Calculated properties

Calculations on a P monomer on bare GaN(10-10) with HSE06//r2SCAN+rVV10 (remark: the same calculation in r2SCAN+rVV10 missed its lab check on barriers; the program warned about an electronic state; may depend on the cell and k-mesh) yield a lowest-barrier direction's hop activation energy of 1.782 eV.

With r²SCAN, we obtain for the gallium antimonide GaSb in F-43m (constant hydrostatic P = 4 GPa, tension ∥ [111], other σij relaxed, σ and ε referenced to the state under P alone) a transverse strain ε⊥ orthogonal to [1-10] and the load under an applied tensile strain of 15% of -2.4 %, a transverse strain ε⊥ orthogonal to [1-10] and the load under an applied tensile strain of 17.5% of -2.6 %, a transverse strain ε⊥ orthogonal to [1-10] and the load under an applied tensile strain of 20% of -2.9 %, a transverse strain ε⊥ orthogonal to [1-10] and the load under an applied tensile strain of 22.5% of -3.1 % and a transverse strain ε⊥ orthogonal to [1-10] and the load under an applied tensile strain of 25% of -3.4 %.

Calculations on an O atom (bonded to 3 In; 3.99 Å from the defect) at interstitial H (charge -1; as H on metal; nearest metals Zn at 1.7 Å, In at 1.9 Å, In at 2.3 Å, In at 3.1 Å and In at 3.4 Å) in amorphous In-Zn oxide (In:Zn = 5:1) with r²SCAN (remark: such values missed their lab check; a learned potential made the glass; usually not the lowest form at this charge) yield a ¹⁷O quadrupole coupling constant (C_Q) of 2.32 MHz and an asymmetry ηQ of the quadrupole coupling tensor of 0.75.

With r2SCAN+rVV10//rev-vdW-DF2, we obtain for the reaction NiH(tmeda)Cl* → Ni(tmeda)Cl* + H* on Al-terminated Ni2Al3(10-11) (tmeda: tetramethylethylenediamine) (remark: the same calculation in rev-vdW-DF2 missed its lab check) a forward activation barrier from the adsorbed reactant of 0.61 eV.

With HSE06, we obtain for a near-interface Si vacancy in HfO₂/Si(001) (1.6 Å into the Si from interface 2, the lower (001) face of Si against HfO2, at a site bonded to 4 Si) (remark: one site in one model; the defect moves or rebonds away from this site; this method missed its lab check) an isotropic part of the 29Si hyperfine tensor at the atom with the largest spin, charge state +1 of -228.5 MHz.

Calculations on an N atom (in C8H24N4Ta; bonded to 2 C and Ta; accepting an H bond from O; one of 4 alike) of the adsorbed product of the step O-H* + Ta(NMe2)5 → O-Ta(NMe2)4* + HNMe2 on α-cristobalite SiO₂(101) with 4.9 Q³ silanols/nm² (adsorbed at an areal density of 0.61/nm²) with r2SCAN ΔSCF on r2SCAN+rVV10 geometries (remark: not checked against measurements; the product may have lower forms) yield a N 1s BE shift, ref. N bonded to 2 C and Ta in gaseous Ta(NMe2)5, averaged over 5 such atoms of 0.67 eV, an initial-state part of the N 1s shift relative to N bonded to 2 C and Ta in gaseous Ta(NMe2)5, a mean over 5 such atoms of 1.17 eV and a ΔEFS, final-state part of the N 1s CLS referenced to N bound to 2 C and Ta in gaseous Ta(N(CH3)2)5, mean of 5 such atoms of -0.50 eV.

Calculations on (0001) cleavage with Au replacing Co atoms at the fracture plane in Co in P6₃/mmc (4.78 Au atoms/nm² (1 per 4 primitive surface cells), charge-neutral supercell, cleaved between atomic layers 1.98 Å apart) with PBEsol yield a maximum local magnetic moment at a rigid opening of 2.2 Å of 1.76 μ_B and a largest site magnetic moment with the two halves moved rigidly far apart of 1.76 μ_B.

With rev-vdW-DF2, we obtain for (CH3)2NNH2 adsorbed on Ir(111) precovered with 1.9 hfac per nm² (1.61 nm² cell, hfac: hexafluoroacetylacetonate) (remark: this method missed its lab check on clean surfaces) a binding energy to the surface (negative if bound) of -2.20 eV.